DFT results

[r²SCAN] Ag2 Au1 Ti1 (No. 129): shear modulus = 38 GPa, Young's modulus = 102 GPa
[r²SCAN] Mn1 Te6 Ti3 (No. 148): shear modulus = 28 GPa, Young's modulus = 68 GPa
[r²SCAN] B11 TiAu (P4/nmm): shear modulus = 68 GPa, Young's modulus = 179 GPa
[r²SCAN] Al7 Ga8 Mg7 Mn1 O32 Sc1 (No. 1): shear modulus = 110 GPa, Young's modulus = 279 GPa
[r²SCAN] UZr2C3 (P-3m1): shear modulus = 132 GPa, Young's modulus = 326 GPa
[r2SCAN+rVV10] Ba2 Bi3 Y2 (No. 166): shear modulus = 12 GPa, Young's modulus = 31 GPa
[r²SCAN] Ca2 Mg1 Mo1 O6 (No. 14): shear modulus = 86 GPa, Young's modulus = 215 GPa
[r²SCAN] Li1 Nb1 O6 W1 (No. 113): shear modulus = 67 GPa, Young's modulus = 168 GPa